Computed values

KF5 in I41/amd, #141 was studied in LDA (remark: doubtful: it includes the strain energy of another functional's geometry), where its E_form equals -1.08 eV/atom.
ZrRhCuIn in F-43m, #216 was studied in PET-OMat-S (machine-learned potential), where its volume equals 17.1 Å3/atom.
Within r2SCAN, LiIn5S4Se4 in P-42m, #111 (-1% uniaxial deformation along [110]) is found to have a computed direct band gap of 1.583 eV.
SrAuNiBiSb in P4/nmm, #129 was studied in SG4, where its spectral reflectance at 589 nm equals 45.69 %, its optical extinction coefficient at a wavelength of 589 nm equals 2.489, its optical constant n at 193 nm equals 1.204 and its optical extinction coefficient at a wavelength of 193 nm equals 1.919.